Computed values

crystal, case, theory, remark, "C 1s BE (vs. E_vac of the adsorbate-free surface, one-point calibration to experiment) [eV]"
a-SiO2 (4.1 OH/nm²), "C atom (in C7H9O2Si; bonded to H and 2 C; one of 5 alike) of the adsorbed product of the step O-SiPh(OMe)2* + H2O → O-SiPh(OH)(OMe)* + MeOH (earlier: SiPh(OMe)3 binds at O-H and loses OMe as MeOH), adsorption density 0.69 nm⁻²", PBEsol ΔSCF on r2SCAN+rVV10 geometries, "its lab check passed, but had no case like this; one small patch, and a learned potential made the glass; the surface is metastable, as it has a lower form; the product may have lower forms", 289.80